Simulation summary

Q: What does r2SCAN+rVV10 give for tetragonal Cs2Se [P4/nmm, tetragonal]?
A: The volume is 43.9 Å³/atom.

Q: What does GGA-PBE give for rhombohedral Cs3TaTe4 [R3c, rhombohedral]?
A: The volume is 50.2 Å³/atom.

Q: What does GGA-PBE give for hexagonal DyPt3B2 [P6/mmm, hexagonal]?
A: The volume is 14.2 Å³/atom.

Task: estimate the r²SCAN result for rhombohedral Ti4VMn6Co [R-3m, rhombohedral].
Answer: volume 14.3 Å³/atom